compound; space group; theory; theoretical Eg [eV]
La1 Na2 S4 Sb1; Imma, orthorhombic; r2SCAN; 1.8
Nb2 O9 Ra3 Zn1; P-3m1, trigonal; HSE06; 4.3
C10H8N2O8; P21/c, monoclinic; HSE06; 3.0
Cl6 In2 Mn1 V1; P-1, triclinic; r²SCAN+U; 2.5
Hf3NiPt2Al3; P-62m; r2SCAN; 0.0
N3 Na1 U1 Zn1; P21/m, monoclinic; HSE06; 2.3
Cl6 H2 Se1; C2/c, monoclinic; HSE06; 3.8
Ba4 Ca1 O15 Zr5; I-42m, tetragonal; r2SCAN; 3.9